| crystal | space group | method | resistivity–mean free path product along the worst axis [×10⁻¹⁶ Ω m²] |
|---|---|---|---|
| CaSn | Cmcm, #63 | r2SCAN | 51.6 |
| Ag8AuTe6 | R-3 | r2SCAN+rVV10 | 300 |